Computed values

Formula & Method & Result & observed \\
\hline
monolayer PtTe2 stacked on monolayer MoSTe & r2SCAN+rVV10 with HSE06 band edges & CBO (top layer relative to the bottom layer) -0.558 eV & - \\
cubic GaN(110)/orthorhombic BaTiO3(010) junction & r2SCAN+rVV10 with HSE06 band edges & VBO (film relative to the substrate) 1.69 eV; CBO (film relative to the substrate) 1.18 eV & - \\
Pt(111) on HfO2(111) (baddeleyite structure) & r2SCAN+rVV10 with HSE06 band edges & φBn 2.61 eV & Pt on HfO2: Schottky barrier for electrons = 3.3 eV (film, from band gap minus valence band offset, XPS) \\
ZnSnSb2(100) on top of AgInTe2(001), lattice match 2 & r2SCAN+rVV10 & closest approach of atoms across the junction 2.69 angstrom & - \\